{"formula": "ZnTa2O6", "sg": "P42/nmc", "expt.": "ZnTa2O6 (Pbcn): band gap = 4.36 eV", "xc": "r2SCANh", "computed band gap [eV]": 4.2}
{"formula": "SbICl2", "sg": "P21/c", "xc": "HSE06+D3", "highest vibration at Γ, without the longitudinal shift, in HSE06 [cm⁻¹]": 334, "share of the strongest infrared line in the strength of all, in HSE06 [%]": 36, "strength of the strongest infrared line in HSE06 [km/mol per formula unit]": 252, "strength per volume of all the infrared lines in HSE06 [km/mol per Å³]": 5.54, "frequency of the strongest infrared line in HSE06 [cm⁻¹]": 290}